Simulation summary

| Formula | Space group | Functional | Result | experiment |
|---|---|---|---|---|
| Sb2O3 | P21 | r²SCAN+rVV10 | calculated VBM–CBM gap 3.15 eV | Sb2O3 (phase not stated): band gap = 4.2 eV |
| cubic Cs₂AgFeCl₆ | - | r²SCAN+U | net magnetic moment μ 0.00 μB/atom | - |